First-principles data

rock-salt CdTe by DFT (r2SCAN) => formation energy -0.40 eV per atom; vs experimental value: CdTe (zincblende, F-43m): formation enthalpy = -22.1 kcal/mol, or -0.479 eV/atom
B4Co6Ni3U6 [P6/mmm] by DFT (r2SCAN) => volume 12.9 Å³ per atom
SiTcTi [P-62m] by DFT (r2SCAN) => density 6.79 g/cm³, energy above competing phases 393 meV/atom, cohesive energy 5.71 eV/atom, states at Fermi level 0.83 per eV per atom
BBe4Ni5 [P4/m] by DFT (r2SCAN) => largest atomic moment 0.20 μB, magnetisation 0.14 T, size of the spin polarisation at Fermi level 2 %, lead of parallel spins over the best other order 2 meV per magnetic atom
NbHg [P4/nmm] by DFT (r2SCAN) => volume 19.4 Å³ per atom
Al3BC3 [P63] by DFT (r2SCAN) => density 2.89 g/cm³, energy above competing phases 72 meV/atom, cohesive energy 5.84 eV/atom; vs experimental value: Al3BC3 (phase not stated): density = 2.58 g/cm³ (ceramic)
Ba2O6TeZr [R-3] by DFT (r2SCAN) => density 6.35 g/cm³, energy above competing phases 147 meV/atom, cohesive energy 5.61 eV/atom
RbPbLu4Te4 [R-3m] by DFT (r2SCAN) => volume 31.6 Å³ per atom
BClO3Si [R3] by optB86b-vdW => exfoliation energy 12.5 meV/Å²
Ca4FeO5 [R-3m] by r²SCAN+rVV10 (remark: the magnetic order is undecided) => largest atomic moment 3.52 μB, magnetisation 0.37 T, lead of parallel spins over the best other order 0.0 meV per magnetic atom
NiO3Ti [C2] by r²SCAN+U => formation energy -2.36 eV per atom; vs experimental value: NiO3Ti (R-3): formation enthalpy = -1202.4 kJ/mol (298 K)
S3Se2TeW3 [P21] by hybrid DFT (HSE06) => calculated band gap 1.34 eV
Au4In2Sm [I4/mmm] by DFT (r2SCAN) => volume 20.5 Å³ per atom
BaMnO8Se2 [P321] by DFT (r2SCAN) => magnetic moment 0.00 μB per atom
antifluorite Rb2Te [Fm-3m] by DFT-PBE => calculated least direct gap 2.07 eV
Ca5N6Pd2 [I4/mmm] by DFT-PBE => magnetic moment 0.00 μB per atom
Li3NbTe4 [P-43m] by hybrid DFT (HSE06) => calculated least direct gap 2.47 eV
InO6OsSr2 [P21/c] by DFT (r2SCAN) => spin polarisation of a current along its best direction 0.0 %, largest altermagnetic splitting 0.00 eV, mean altermagnetic splitting 0.000 eV, lead of the best altermagnetic order over the best other -1.8 meV per magnetic atom
BePbSc3 [Pm-3m] by DFT (r2SCAN) => shear modulus 42.8 GPa, Young's modulus 104 GPa
AuCsRb4Sn4 [I-4] by DFT (r2SCAN) => formation energy -0.35 eV per atom
Co4P2Zr [P42/mnm] by DFT-PBEsol => volume 11.6 Å³ per atom
Au3CsO2 [P-3m1] by r²SCAN+rVV10 => formation energy -0.42 eV per atom
Ca2Cd2P2Te [R-3m] by r²SCAN+rVV10 => calculated band gap 1.38 eV
AgFeH6Na3 [R-3m] by DFT (r2SCAN) => formation energy -0.12 eV per atom
CaTiN2 [P4/nmm] by DFT (r2SCAN) => density 3.58 g/cm³, energy above competing phases -91 meV/atom, cohesive energy 5.72 eV/atom
AsCsF7Sb [P21] by r²SCAN+D3 => magnetic moment 0.00 μB per atom
Fe3Ta [P-4m2], double counting: fixed, kelvin: 600 by PBEsol+DMFT at 600 K with a fixed double counting => magnetic ions' share of the states at the poorer edge of the gap by DMFT, taken as 0 if there is no gap or a wide band sets it 0.0 %
PSY [Pnma] by r²SCAN+rVV10 => magnetic moment 0.00 μB per atom
BF5Fe [C2/c] by r²SCAN+U => largest atomic moment 3.39 μB, magnetisation 0.00 T, lead of parallel spins over the best other order -18 meV per magnetic atom
B2CuO6Ta [R-3] by DFT (r2SCAN) => calculated least direct gap 1.40 eV
ClOTl [R-3m] by r²SCAN+rVV10 => calculated excess of a free layer's least direct gap over its band gap 0.08 eV, depth of a free layer's highest filled level below the vacuum's 8.32 eV, step in the vacuum level across a free layer 0.00 eV, calculated excess of a free layer's band gap over the crystal's 0.38 eV, net moment of a free layer 0 μB per nm²
CaO2V [R-3m] by hybrid DFT (HSE06) => calculated band gap 3.27 eV